Computed values

Q: What does GW (G0W0@HSE06) give for NaAg3TiSe4 (#215)?
A: The calculated band gap is 2.46 eV.

Task: estimate the HSE12 result for VMoC (P31m).
Answer: calculated band gap 0.00 eV
As measured, VMoC (hexagonal) has a band gap of 0 eV (a metal, no gap).